Calculated properties

[HSE06 + spin-orbit coupling] Rb₂CuTaS₄ (Fddd), conduction electrons: Seebeck coefficient α for a doping density of 1e+18/cm³ at 600 K = -732 uV/K, Seebeck coefficient α for a doping density of 1e+19/cm³ at 600 K = -534 uV/K, Seebeck coefficient α for a doping density of 1e+20/cm³ at 600 K = -335 uV/K, Seebeck coefficient α for a doping density of 1e+21/cm³ at 600 K = -131 uV/K
[HSE06 + spin-orbit coupling] Rb₂PO₃F (Pnma), conduction electrons: Seebeck coefficient α for a doping density of 1e+18/cm³ at 600 K = -489 uV/K, Seebeck coefficient α for a doping density of 1e+19/cm³ at 600 K = -293 uV/K, Seebeck coefficient α for a doping density of 1e+20/cm³ at 600 K = -120 uV/K
[r2SCAN + spin-orbit coupling] Cs₇Au₅O₂ (Immm), valence-band holes (remark: The undoped crystal's own electrons and holes change the coefficient by 10 μV/K or more up to 10¹⁹ per cm³ at 900 K, and the second set's often at heavier doping and lower temperature too. Those values, of which some even have their sign reversed, hang on the gap, and on giving electrons and holes the same relaxation time. r2SCAN usually makes a gap too narrow. HSE06 gives these bands a gap of 1.71 eV): Seebeck coefficient α for a doping density of 1e+18/cm³ at 600 K = 669 uV/K, Seebeck coefficient α for a doping density of 1e+19/cm³ at 600 K = 474 uV/K, Seebeck coefficient α for a doping density of 1e+20/cm³ at 600 K = 274 uV/K, Seebeck coefficient α for a doping density of 1e+21/cm³ at 600 K = 65 uV/K
[r2SCAN + spin-orbit coupling] Li₂SeO₄·H₂O (P2₁), conduction electrons: Seebeck coefficient α for a doping density of 1e+18/cm³ at 600 K = -540 uV/K, Seebeck coefficient α for a doping density of 1e+19/cm³ at 600 K = -343 uV/K, Seebeck coefficient α for a doping density of 1e+20/cm³ at 600 K = -160 uV/K, Seebeck coefficient α for a doping density of 1e+21/cm³ at 600 K = -40 uV/K
[HSE06 + spin-orbit coupling] Ba2YTaO6 (I4/m), holes: Seebeck coefficient α for a doping density of 1e+18/cm³ at 600 K = 829 uV/K, Seebeck coefficient α for a doping density of 1e+19/cm³ at 600 K = 631 uV/K, Seebeck coefficient α for a doping density of 1e+20/cm³ at 600 K = 433 uV/K, Seebeck coefficient α for a doping density of 1e+21/cm³ at 600 K = 235 uV/K
[r2SCAN + spin-orbit coupling] MgAs₄ (P4₁2₁2), valence-band holes (remark: The undoped crystal's own electrons and holes change the coefficient by 10 μV/K or more up to 10¹⁸ per cm³ at 900 K, and the second set's often at heavier doping and lower temperature too. Those values hang on the gap, and on giving electrons and holes the same relaxation time. r2SCAN usually makes a gap too narrow. HSE06 gives these bands a gap of 1.45 eV): Seebeck coefficient α for a doping density of 1e+18/cm³ at 600 K = 700 uV/K, Seebeck coefficient α for a doping density of 1e+19/cm³ at 600 K = 502 uV/K, Seebeck coefficient α for a doping density of 1e+20/cm³ at 600 K = 308 uV/K, Seebeck coefficient α for a doping density of 1e+21/cm³ at 600 K = 127 uV/K
[r2SCAN + spin-orbit coupling] Sc₂WO₆ (P321), conduction electrons: Seebeck coefficient α for a doping density of 1e+18/cm³ at 600 K = -674 uV/K, Seebeck coefficient α for a doping density of 1e+19/cm³ at 600 K = -476 uV/K, Seebeck coefficient α for a doping density of 1e+20/cm³ at 600 K = -279 uV/K, Seebeck coefficient α for a doping density of 1e+21/cm³ at 600 K = -101 uV/K
[HSE06 + spin-orbit coupling] Li₂B₁₀H₁₀ (P6₄22), valence-band holes (remark: The holes are so heavy that they may hop rather than move in bands, which the calculation assumes): Seebeck coefficient α for a doping density of 1e+18/cm³ at 600 K = 879 uV/K, Seebeck coefficient α for a doping density of 1e+19/cm³ at 600 K = 680 uV/K, Seebeck coefficient α for a doping density of 1e+20/cm³ at 600 K = 482 uV/K, Seebeck coefficient α for a doping density of 1e+21/cm³ at 600 K = 288 uV/K
[r2SCAN + spin-orbit coupling] α-Na₃AlH₆, valence-band holes: Seebeck coefficient α for a doping density of 1e+18/cm³ at 600 K = 692 uV/K, Seebeck coefficient α for a doping density of 1e+19/cm³ at 600 K = 494 uV/K, Seebeck coefficient α for a doping density of 1e+20/cm³ at 600 K = 298 uV/K, Seebeck coefficient α for a doping density of 1e+21/cm³ at 600 K = 122 uV/K
[r2SCAN + spin-orbit coupling] Tl₂BeF₄ (Pnma), valence-band holes (remark: The holes are so heavy that they may hop rather than move in bands, which the calculation assumes): Seebeck coefficient α for a doping density of 1e+18/cm³ at 600 K = 837 uV/K, Seebeck coefficient α for a doping density of 1e+19/cm³ at 600 K = 638 uV/K, Seebeck coefficient α for a doping density of 1e+20/cm³ at 600 K = 440 uV/K, Seebeck coefficient α for a doping density of 1e+21/cm³ at 600 K = 240 uV/K
[r2SCAN + spin-orbit coupling] cubic GaN, conduction electrons: Seebeck coefficient α for a doping density of 1e+18/cm³ at 600 K = -363 uV/K, Seebeck coefficient α for a doping density of 1e+19/cm³ at 600 K = -178 uV/K, Seebeck coefficient α for a doping density of 1e+20/cm³ at 600 K = -56 uV/K
[HSE06 + spin-orbit coupling] InF₃ (R3̄c), conduction electrons: Seebeck coefficient α for a doping density of 1e+18/cm³ at 600 K = -493 uV/K, Seebeck coefficient α for a doping density of 1e+19/cm³ at 600 K = -298 uV/K, Seebeck coefficient α for a doping density of 1e+20/cm³ at 600 K = -124 uV/K